First-principles data

When interstitial H in the near-interface region of the HfO$_{2}$/In-terminated InP(001) system (1.3 Å into the InP from interface 2, the lower cation-terminated (001) face of InP against HfO2, bonded to 1 O at charge +1, bonded to 1 Hf + 1 In at charge -1) is calculated with TASK (remark: one site in one model; shallow levels aren't counted; its depth differs with its charge), the charge state stable throughout the band gap of InP is 1 e.